| Formula | Symmetry | Method | Result |
|---|---|---|---|
| calcium indium oxide (CaIn2O4) | No. 12 | r²SCAN | m*_e along the lightest axis 0.308 m₀; effective electron mass m_n* in the direction of largest mass 0.404 m₀; electron density-of-states effective mass 0.334 m₀; vertical energy gap from the conduction band edge to the next band up 3.18 eV; effective hole mass m_h* along the direction of smallest mass 0.904 m₀; largest principal effective mass of holes 8.531 m₀ |
| Cs2HgO2 | No. 139 | r²SCAN | m*_e along the lightest axis 0.55 m₀; effective electron mass m_n* in the direction of largest mass 1.65 m₀; electron density-of-states effective mass 2.98 m₀; vertical energy gap from the conduction band edge to the next band up 1.70 eV; smallest vertical gap to the next band up among states near the conduction band edge 1.35 eV; effective hole mass m_h* along the direction of smallest mass 1.90 m₀ |
| K2NiF4-type dicalcium germanate | - | r²SCAN | m*_e along the lightest axis 0.401 m₀; effective electron mass m_n* in the direction of largest mass 0.633 m₀; electron density-of-states effective mass 0.456 m₀; vertical energy gap from the conduction band edge to the next band up 1.50 eV; effective hole mass m_h* along the direction of smallest mass 0.802 m₀; largest principal effective mass of holes 2.326 m₀ |
| TlPb2SbS4 | Cm | r²SCAN | m*_e along the lightest axis 0.33 m₀; effective electron mass m_n* in the direction of largest mass 0.48 m₀; electron density-of-states effective mass 0.87 m₀; vertical energy gap from the conduction band edge to the next band up 0.49 eV; smallest vertical gap to the next band up among states near the conduction band edge 0.22 eV; effective hole mass m_h* along the direction of smallest mass 0.87 m₀ |
| CsLaGeTe4 | No. 4 | r2SCAN+rVV10 | m*_e along the lightest axis 0.33 m₀; effective electron mass m_n* in the direction of largest mass 1.93 m₀; electron density-of-states effective mass 1.28 m₀; vertical energy gap from the conduction band edge to the next band up 0.69 eV; smallest vertical gap to the next band up among states near the conduction band edge 0.28 eV; effective hole mass m_h* along the direction of smallest mass 0.24 m₀ |